First-principles data

B2GP-PLYP-D3(BJ)//ωB97X-D3(BJ) run on formation of the SiBr3SiBr2⁺/Br⁻ ion pair in electron collisions with free Si2Br6 molecules, parent molecule: hexabromodisilane (remark: not checked against measurements) finished: thermodynamic threshold energy at 0 K = 7.82 eV
r2SCAN-D4//ωB97X-D3(BJ) run on gas-phase DEA reaction MnOF2 + e⁻ → MnF2 + O⁻ (remark: not checked against measurements; the double hybrid and the other functionals disagree) finished: thermodynamic threshold energy at 0 K = 2.03 eV
B2GP-PLYP-D3(BJ)//ωB97X-D3(BJ) run on dissociative electron ionisation of isolated C2H5Cl to CH2ClCH2⁺ + H + 2e⁻ (cation rearranged), parent molecule: chloroethane (remark: this method's mean absolute error is over its lab check's limit) finished: thermodynamic threshold energy at 0 K = 11.84 eV
ωB97M-V//ωB97X-D3(BJ) run on the gas-phase dissociative ionization e⁻ + Rh(Me-amd)(CO)2 → Rh(Me-amd)(CO)⁺ + CO + 2 e⁻, Me-amd: N,N'-dimethylacetamidinato (remark: not checked against measurements) finished: thermodynamic threshold energy at 0 K = 8.84 eV
PBE0-D3(BJ)//ωB97X-D3(BJ) run on gas-phase dissociative ionization e⁻ + nPrCOOH → nPr + HOCO⁺ + 2 e⁻, parent molecule: butyric acid finished: thermodynamic threshold energy at 0 K = 12.00 eV
CCSD(T)//ωB97X-D3(BJ) run on gas-phase reaction e + MoO2F2 → MoO2F + F⁺ + 2e (remark: not checked against measurements; some of this molecule's thresholds have a large triples correction) finished: thermodynamic threshold energy at 0 K = 22.92 eV
B2GP-PLYP-D3(BJ)//ωB97X-D3(BJ) run on gas-phase reaction e + In(NH2)2 → NH2⁺ + In(NH2) + 2e (remark: not checked against measurements) finished: thermodynamic threshold energy at 0 K = 12.21 eV
r2SCAN-D4//ωB97X-D3(BJ) run on the gas-phase ion-pair formation e⁻ + RuHCl3 → RuCl3⁺ + H⁻ + e⁻ (remark: not checked against measurements; a ground state's spin is unsure) finished: thermodynamic threshold energy at 0 K = 10.88 eV